Simulation summary

When CuRhO2 (space group C2/m) is calculated with DFT (PBEsol), the elastic constant C11 is 235.3 GPa, the elastic constant C12 is 114.6 GPa, the elastic constant C13 is 172.0 GPa, the elastic constant C33 is 424.1 GPa and the elastic constant C44 is 27.14 GPa.